ScCo2B2 in I4/mmm by DFT (PBE) => formation energy -0.6 eV atom⁻¹
ordered CNBr0.5Cl0.5 in #59 by r²SCAN+D4 => calculated bandgap energy 5.5 eV
PbNa2Cs2Te4 in #132 by hybrid DFT (HSE06) => calculated bandgap energy 1.0 eV
EuGe2 in #164 by DFT (PBE) => formation energy -0.6 eV atom⁻¹
NiSr2H5 in #31 by hybrid DFT (HSE06) => calculated smallest valence-to-conduction band separation at the same k-point 1.94 eV, calculated density 3.84 g/cm³
SrKCl3 in #161 by r²SCAN+rVV10 => V/N 32 A^3/atom
Ru2CaB2 in #70 by DFT (r2SCAN) => magnetic moment 0.0 Bohr magnetons per atom
K2MgSn in Cmcm by hybrid DFT (HSE06) => calculated bandgap energy 0.5 eV
Au2CsTe in #166 by r²SCAN+rVV10 => calculated smallest valence-to-conduction band separation at the same k-point 1.82 eV
TlFeAs in #123 by DFT (r2SCAN) => formation energy 0.0 eV atom⁻¹
SnZnTi in #194, NM calculation by DFT (r2SCAN) => calculated density 7.24 g/cm³, cohesive energy (E_coh) 3.23 eV atom⁻¹, density of states at the Fermi level 1.31 per eV per atom
Ni3Se4 in #227 by r²SCAN+rVV10 => formation energy -0.4 eV atom⁻¹